Computed values

PBEsol + dilute-defect thermodynamics gives aluminum antisite on the palladium site paired with palladium interstitial in cubic AlPd (P2_13, #198) (energetically most favorable configuration among those sampled) (remark: not checked against measurements) an apparent activation energy of defect formation at 300 °C in the perfectly stoichiometric compound of 3.84 eV, an Arrhenius formation energy at 300 °C in Al-rich material (0.2 at.% excess Al) of 3.05 eV and an Arrhenius formation energy at 300 °C in Pd-rich material (0.2 at.% excess Pd) of 4.64 eV.

scalar-relativistic ωB97M-V predicts that the carbon–chlorine neutral-atom pair in isolation (lowest electronic state found, relative to the separated-atom limit) (remark: not checked against measurements) has an energy relative to the separated atoms at R = 0.35 Å of 734.3 eV, an energy relative to the separated atoms at R = 0.4 Å of 523.6 eV, an energy relative to the separated atoms at R = 0.45 Å of 385.3 eV, an energy relative to the separated atoms at R = 0.5 Å of 292.2 eV, an energy relative to the separated atoms at R = 0.6 Å of 180.9 eV and an energy relative to the separated atoms at R = 0.7 Å of 114.8 eV.

PBEsol on r2SCAN+rVV10 geometries gives perovskite-phase SrTiO3 with Ba occupying 3 of the Sr sites in 4 formula units (lowest arrangement found, (111) film at -2% biaxial strain, space group Pm, pseudocubic axes a ≤ b ≤ c) (remark: this method missed its lab check; for one orientation of the dopants) a high-frequency dielectric constant along a of 6.27, a relative permittivity at optical frequencies for E ∥ b of 6.24 and a high-frequency relative permittivity parallel to the c axis of 6.24.

HSE06-D3(BJ)//r2SCAN+rVV10 with a ωB97M-V cluster correction gives the reaction H(g) + Cl* → HCl(g) (abstraction by a radical) at a surface Si atom on Cl-terminated Si(001)-(2×1) under −3.0% biaxial strain (periodic surface cell, 2.22 nm²) (remark: not checked against measurements) an energy of adsorption before reaction, with negative values for bound states of 0.01 eV, a reaction energy with both reactants and products at infinite separation of -0.30 eV, an E_rxn with the gaseous product still adsorbed, relative to the separated reactants of -0.51 eV and an E_des (product) of 0.22 eV.